Simulation summary

Within r2SCAN+rVV10, hexagonal MoS₂(0001) covered by Nb₅B₆(010) (remark: this method failed a lab check: work of separation) is found to have a work of separation (WoS) of 1.94 J/m2.

the strontium zinc niobium oxide Sr₃ZnNb₂O₉ [No. 164] was studied in HSE06 hybrid DFT, where its computed energy band gap equals 4.35 eV.

Fd-3m TiW(111) [bcc (111)] on P21/m In6S7(001) was studied in r2SCAN+rVV10 with HSE06 band edges (remark: this method failed a lab check: a barrier's change between two metals on one substrate), where its φ_Bn equals 0.0112 eV and its φ_Bp equals 0.694 eV.

Nd₂S₃(101) covered by Au(110) was studied in r2SCAN+rVV10, where its shortest nearest-neighbour distance across the interface equals 2.44 Å and its interface dipole Δ equals 0.944 eV.

Within a dielectric-dependent hybrid+SOC, a β-Ga₂O₃/β-AlGaO₃ heterostructure, strained to β-Al₀.₂₅Ga₁.₇₅O₃ (010) is found to have a conduction-band offset (second layer minus the first layer) of 1.08 eV, a computed bandgap of the first layer of 5.11 eV and a computed bandgap of the second layer of 6.19 eV.

Within r2SCAN+rVV10, WSe₂(0001) covered by ZnPdF₆(0001) is found to have a work of separation (WoS) of 0.482 J/m2, a shortest nearest-neighbour distance across the interface of 2.92 Å and an interface dipole Δ of 2.99 eV.

Ge/In0.125Ga0.875As0.125P0.625Sb0.25 on Ge(110) was studied in HSE06+SOC (remark: this method failed a lab check: barrier for electrons), where its conduction-band offset (second layer minus the first layer) equals 0.297 eV.

Within r2SCAN+rVV10, ZnGa₂O₄(100) covered by Fe₃Si(100) is found to have a shortest nearest-neighbour distance across the interface of 1.92 Å and an interface dipole Δ of -1.38 eV.

GeSe on SnS was studied in HSE06 with r2SCAN's spin-orbit shift, where its computed bandgap of the bottom layer equals 2.13 eV and its computed bandgap of the top layer equals 1.82 eV.

Within r2SCAN+rVV10, Imm2 Cu2SnTe3(010) on R3m InGaZnO4(11-20) is found to have a shortest nearest-neighbour distance across the interface of 1.97 Å and an interface dipole Δ of -0.133 eV.

TlBr(110) on a Ge(110) substrate was studied in r2SCAN+rVV10 with HSE06 band edges, where its valence-band offset (film minus the substrate) equals -2.17 eV and its conduction-band offset (film minus the substrate) equals -0.991 eV.

Within r2SCAN+rVV10 with HSE06 band edges, Pb(111)/orthorhombic perovskite-structured LaScO₃(001) is found to have a φ_Bn of 2.41 eV.